First-principles data

CsYSnCl6 (space group P312), -1.5% biaxial strain in the (0001) plane; PET-OMAD-S (machine-learned potential); volume 36.3 Å³/atom
TlAuBa2O4 (space group P4/mmm, no. 123); r2SCAN meta-GGA; formation energy -1.75 eV/atom